Calculated properties

| Formula | Space group | Theory | Remark | Mixing enthalpy with respect to P63/mmc BN and P63/mmc BP [meV/atom] |
|---|---|---|---|---|
| B₃PN₂ | Cmcm | vdW-DF | doubtful: it includes the strain energy of another functional's geometry | 249.1 |